beta-Si3N4, O_N, lowest-energy configuration for each charge state; r2SCAN (remark: not checked against measurements); relaxation volume at charge +1, Fermi level at the top of the valence band -1.2 Å³; relaxation volume of the defect with charge +1, electron chemical potential at the CBM 1.2 Å³; change in formation energy per unit tensile biaxial strain in the (001) plane for charge state +1 with the Fermi level at the valence band maximum 29 meV/%; ∂E_form/∂ε for [100] uniaxial loading with free lateral relaxation, tensile strain positive, charge +1, Fermi energy at the VBM 9 meV/%
monoclinic ZrO2 (P2_1/c, #14), In_i, at the global minimum of its migration energy profile; HSE06 (remark: a rival form or path lies close; not checked against measurements); relaxation volume at charge +3, Fermi level at the top of the valence band 15.4 Å³; relaxation volume of the defect with charge +3, electron chemical potential at the CBM 13.6 Å³
Rh2Si (Pnma), interstitial Si; r2SCAN (remark: a host atom left its site as it relaxed; may depend on the cell's size); point-defect relaxation volume from a 192-site supercell calculation 19.7 Å³; shortest defect–Rh distance 2.10 Å; Bader charge on the Si point-defect atom 1.52 e
body-centered cubic Ta, v_Ta–Au_Ta pair, at the global minimum of its migration energy profile; r2SCAN (remark: the same calculation in PBEsol missed its lab check); relaxation volume ΔV_rel -9.9 Å³
Si, Mo_i, lowest-energy configuration for each charge state; DD-r2SCAN; Ω_rel at q = 0 3.0 Å³; formation energy sensitivity to equibiaxial tensile strain in the (001) plane for the defect with charge 0, ∂E_form/∂ε -24 meV/%; strain derivative of the defect formation energy under uniaxial tension along [110], charge state 0 -11 meV/%
Nb, B_i, at the global minimum of its migration energy profile; RPBE (remark: the same calculation in PBEsol missed its lab check); relaxation volume ΔV_rel 11.2 Å³
4H-SiC, Os_Si, lowest-energy configuration for each charge state; DD-r2SCAN (remark: not checked against measurements); relaxation volume at charge +1, Fermi level at the top of the valence band 5.6 Å³; relaxation volume of the defect with charge +1, electron chemical potential at the CBM 6.1 Å³; change in formation energy per unit tensile biaxial strain in the (001) plane for charge state +1 with the Fermi level at the valence band maximum -199 meV/%; dE_f/dε for uniaxial stress ∥ [100] (ε > 0 in tension, q = +1, EF = E_VBM, min. over orientations) -84 meV/%; upper limit over orientations of the formation energy vs. tensile strain slope, uniaxial stress along [100], charge +1, Fermi energy at the valence band edge -70 meV/%
alpha-quartz SiO2 (P3221), Ag on Si's site, in its lowest form at each charge; DD-r2SCAN (remark: depends on the cell's size; not checked against measurements); relaxation volume at charge -1, Fermi level at the top of the valence band 34.0 Å³; relaxation volume of the defect with charge -1, electron chemical potential at the CBM 13.3 Å³; change in formation energy per unit tensile biaxial strain in the (001) plane for charge state -1 with the Fermi level at the valence band maximum -104 meV/%; dE_f/dε for uniaxial stress ∥ [100] (ε > 0 in tension, q = -1, EF = E_VBM, min. over orientations) -49 meV/%; upper limit over orientations of the formation energy vs. tensile strain slope, uniaxial stress along [100], charge -1, Fermi energy at the valence band edge -36 meV/%
hexagonal La2O3 (P-3m1), F on O's site next to a vacancy of La, in its lowest form at each charge; r2SCAN (remark: not checked against measurements); relaxation volume at charge -2, Fermi level at the top of the valence band 6.5 Å³; relaxation volume of the defect with charge -2, electron chemical potential at the CBM 5.9 Å³; change in formation energy per unit tensile biaxial strain in the (001) plane for charge state -2 with the Fermi level at the valence band maximum -126 meV/%; dE_f/dε for uniaxial stress ∥ [100] (ε > 0 in tension, q = -2, EF = E_VBM, min. over orientations) -28 meV/%; upper limit over orientations of the formation energy vs. tensile strain slope, uniaxial stress along [100], charge -2, Fermi energy at the valence band edge -16 meV/%
GaP (F-43m, #216), In_Ga at the (111) intrinsic stacking fault, defect charge of 0; r2SCAN (VASP); defect relaxation volume away from the fault, in the bulk-like region 9.4 Å³
monoclinic HfO2 (P2_1/c), Tc substitutional on Hf, lowest-energy configuration for each charge state; HSE06 (remark: not checked against measurements); relaxation volume at charge +1, Fermi level at the top of the valence band -6.0 Å³; relaxation volume of the defect with charge +1, electron chemical potential at the CBM -5.9 Å³
Ag, v_Ag–Ti_Ag pair, at the global minimum of its migration energy profile; RPBE (remark: a rival form or path lies close; the same calculation in PBEsol missed its lab check); relaxation volume ΔV_rel -5.1 Å³
HfSiO4 (I4_1/amd, #141), F_i, at the global minimum of its migration energy profile; PBEsol (remark: a rival form or path lies close; not checked against measurements); relaxation volume at charge +1, Fermi level at the top of the valence band 8.0 Å³; relaxation volume of the defect with charge +1, electron chemical potential at the CBM 11.7 Å³
cubic Y2O3 (Ia-3, #206), H_i–N_O pair, lowest-energy configuration for each charge state; HSE06 (remark: not checked against measurements); Ω_rel at q = 0 3.6 Å³; biaxial strain coefficient of the defect formation energy ((001) plane, tensile positive), lowest value over all orientations, charge state 0 -50 meV/%; largest (most positive or least negative) strain derivative of the formation energy among defect orientations, (001) biaxial tension, q = 0 -11 meV/%; strain sensitivity of the defect formation energy under [110] uniaxial tensile stress, signed minimum over orientations (q = 0) -41 meV/%; highest slope of formation energy vs. tensile strain among defect orientations, uniaxial stress along [110], charge 0 7 meV/%
W (Im-3m), interstitial B, in the lowest form on its migration path; RPBE (remark: the same calculation in PBEsol missed its lab check); relaxation volume ΔV_rel 9.9 Å³
TiN (Fm-3m, #225), He bound to the N vacancy, 3 Ti and 3 N around the helium atom; r2SCAN (remark: rough, from a coarse k-mesh); relaxation volume ΔV_rel 4.2 Å³
hcp Co (P6_3/mmc, #194), Sb_Co; RPBE (remark: this method missed its lab check); relaxation volume ΔV_rel 8.8 Å³; rate of change of formation energy with (001) in-plane biaxial tensile strain -146 meV/%; strain coefficient of the formation energy for uniaxial stress along [100], tension positive -41 meV/%
zinc blende SiGe, N_Si, atomically ordered alloy, global-minimum geometry for each charge state q; HSE06 (remark: the same atoms are lower as another defect; not checked against measurements); relaxation volume at charge -1, Fermi level at the top of the valence band -17.9 Å³; relaxation volume of the defect with charge -1, electron chemical potential at the CBM -15.1 Å³; change in formation energy per unit tensile biaxial strain in the (001) plane for charge state -1 with the Fermi level at the valence band maximum 123 meV/%; dE_f/dε for uniaxial stress ∥ [110] (ε > 0 in tension, q = -1, EF = E_VBM, min. over orientations) -10 meV/%; upper limit over orientations of the formation energy vs. tensile strain slope, uniaxial stress along [110], charge -1, Fermi energy at the valence band edge 128 meV/%
monoclinic Ga2O3, Y_Ga, lowest-energy configuration for each charge state; r2SCAN (remark: not checked against measurements); Ω_rel at q = 0 12.9 Å³; formation energy sensitivity to equibiaxial tensile strain in the (001) plane for the defect with charge 0, ∂E_form/∂ε -231 meV/%; strain derivative of the defect formation energy under uniaxial tension along [100], charge state 0 -46 meV/%
diamond (C), B_C–Al_C pair, lowest-energy configuration for each charge state; DD-r2SCAN; relaxation volume at charge +1, Fermi level at the top of the valence band 10.5 Å³; relaxation volume of the defect with charge +1, electron chemical potential at the CBM 11.3 Å³; lower bound over defect orientations of the formation energy change per unit tensile biaxial strain in the (001) plane, charge +1, Fermi level at VBM -594 meV/%; max. slope of formation energy vs. (001) biaxial tensile strain across orientational variants of the defect, q = +1, EF = VBM -523 meV/%; dE_f/dε for uniaxial stress ∥ [110] (ε > 0 in tension, q = +1, EF = E_VBM, min. over orientations) -362 meV/%; upper limit over orientations of the formation energy vs. tensile strain slope, uniaxial stress along [110], charge +1, Fermi energy at the valence band edge -226 meV/%
Mo, v_Mo–Cu_Mo pair, at the global minimum of its migration energy profile; RPBE (remark: the same calculation in PBEsol missed its lab check); relaxation volume ΔV_rel -8.3 Å³
alpha-Al2O3 (R-3c), interstitial H next to interstitial O, in its lowest form at each charge; DD-r2SCAN (remark: not checked against measurements); relaxation volume at charge +1, Fermi level at the top of the valence band 10.7 Å³; relaxation volume of the defect with charge +1, electron chemical potential at the CBM 18.8 Å³; change in formation energy per unit tensile biaxial strain in the (001) plane for charge state +1 with the Fermi level at the valence band maximum -236 meV/%; dE_f/dε for uniaxial stress ∥ [100] (ε > 0 in tension, q = +1, EF = E_VBM, min. over orientations) -142 meV/%; upper limit over orientations of the formation energy vs. tensile strain slope, uniaxial stress along [100], charge +1, Fermi energy at the valence band edge -11 meV/%
rock salt TiC (Fm-3m, #225), Si_C; r2SCAN (remark: not checked against measurements); relaxation volume ΔV_rel 11.0 Å³; rate of change of formation energy with (001) in-plane biaxial tensile strain -272 meV/%; strain coefficient of the formation energy for uniaxial stress along [100], tension positive -109 meV/%
Au, v_Au–Co_Au pair, at the global minimum of its migration energy profile; r2SCAN (remark: a rival form or path lies close; the same calculation in PBEsol missed its lab check); relaxation volume ΔV_rel -12.1 Å³
rutile GeO2 (P4_2/mnm, #136), N_i, at the global minimum of its migration energy profile; r2SCAN (remark: not checked against measurements); relaxation volume at charge -1, Fermi level at the top of the valence band 14.5 Å³; relaxation volume of the defect with charge -1, electron chemical potential at the CBM 6.2 Å³
CoSi (P2_13, #198), Si_i, displacing one Co atom from its lattice site; r2SCAN; point-defect relaxation volume from a 216-site supercell calculation 20.8 Å³; shortest defect–Co distance 2.04 Å; Bader charge on the Si point-defect atom 0.73 e
IrAl (Pm-3m, #221), Cl bound to the Ir vacancy, 8 Al and 1 Ir around the chlorine atom; r2SCAN (remark: the real crystal is probably full of vacancies, unlike this ideal one; rough, from a coarse k-mesh); relaxation volume ΔV_rel 7.2 Å³
InGaZnO4 (P2/m), Li on Zn's site next to N on O's site, with its cations ordered, in its lowest form at each charge; HSE06 (remark: not checked against measurements); relaxation volume at charge +3, Fermi level at the top of the valence band 14.1 Å³; relaxation volume of the defect with charge +3, electron chemical potential at the CBM 25.2 Å³
B2 RuAl, Mg_Al; r2SCAN (remark: not checked against measurements); relaxation volume ΔV_rel 2.9 Å³; rate of change of formation energy with (001) in-plane biaxial tensile strain -43 meV/%; strain coefficient of the formation energy for uniaxial stress along [100], tension positive -15 meV/%
TaC (Fm-3m, #225), N_i, most stable position, N coordination: 1 C; r2SCAN (remark: rough, from a coarse k-mesh); relaxation volume ΔV_rel 10.5 Å³
Ir, v_Ir–Pt_Ir pair, at the global minimum of its migration energy profile; RPBE (remark: the same calculation in PBEsol missed its lab check); relaxation volume ΔV_rel -4.3 Å³
ZnTe, H_i, lowest-energy configuration for each charge state; r2SCAN (remark: not checked against measurements); relaxation volume at charge +1, Fermi level at the top of the valence band 18.1 Å³; relaxation volume of the defect with charge +1, electron chemical potential at the CBM 34.3 Å³; change in formation energy per unit tensile biaxial strain in the (001) plane for charge state +1 with the Fermi level at the valence band maximum -51 meV/%; dE_f/dε for uniaxial stress ∥ [110] (ε > 0 in tension, q = +1, EF = E_VBM, min. over orientations) -31 meV/%; upper limit over orientations of the formation energy vs. tensile strain slope, uniaxial stress along [110], charge +1, Fermi energy at the valence band edge -20 meV/%